Computed values

With DFT (r2SCAN), we obtain for Li5SbSe in P4/mmm a largest effective mass of either carrier type along any direction of 8.37 m0.
Calculations on Pt2GeSiSe2 in R3 with r2SCAN+rVV10 yield a largest effective mass of either carrier type along any direction of 0.50 m0.